First-principles data

With vdW-DF2, we obtain for Mg3ZnSe4 (Amm2) a m_h* (harmonic average over directions) of 0.386 m₀.